First-principles data

Task: estimate the HISS result for O interstitial near the interface between Al$_2$O$_3$ and As-terminated In$_{0.5}$Ga$_{0.5}$As(001) (0.4 Å into the In0.5Ga0.5As from interface 1, the upper As-terminated (001) face of In0.5Ga0.5As against Al2O3, bonded to 3 Al at charge 0, bonded to 3 Al at charge -2) (remark: one site in one model; one charge is only metastable; the defect moves or rebonds away from this site; its depth differs with its charge; the same calculation in HSE06 missed its lab check).
Answer: thermodynamic charge-state transition energy (0/-1) from the valence band top of In$_{0.5}$Ga$_{0.5}$As -0.89 eV